First-principles data

Hf2Ga3/α-Ga2O3(11-20) interface by r2SCAN with HSE06 band edges (remark: this method failed its lab check) → n-type Schottky barrier 0.43 eV, p-type Schottky barrier 4.20 eV
Mg-ended KMgF3(001)–Cd(0001) interface by r2SCAN+rVV10 with HSE06 band edges → n-type Schottky barrier 4.29 eV
YIr on InGaAs2(110) by r2SCAN with HSE06 band edges (remark: this method failed its lab check) → n-type Schottky barrier -0.32 eV, p-type Schottky barrier 0.84 eV
P4/mmm TiAlN2(001) [rock salt (100)] on P63mc CuI(10-10) by r2SCAN+rVV10 with HSE06 band edges (remark: this method failed a lab check: a barrier's change between two metals on one substrate) → n-type Schottky barrier 1.08 eV, p-type Schottky barrier 1.51 eV
Ag3Sn on AlN(0001) by r2SCAN with HSE06 band edges (remark: this method failed its lab check) → n-type Schottky barrier 2.02 eV, p-type Schottky barrier 3.59 eV
NaCl(110)–TiN(001) interface by r2SCAN+rVV10 with HSE06 band edges → n-type Schottky barrier 1.56 eV
Y5Sn3 on diamond(110) by r2SCAN with HSE06 band edges (remark: this method failed its lab check) → n-type Schottky barrier 3.98 eV, p-type Schottky barrier 1.32 eV
Ti5Ge3/ZnSe(001) interface by r2SCAN with HSE06 band edges (remark: this method failed a lab check: a barrier's change between two contacts on one III–V crystal; this method failed a lab check: a barrier's change between two nitrides or other such compounds on Si or Ge) → n-type Schottky barrier 0.86 eV, p-type Schottky barrier 1.43 eV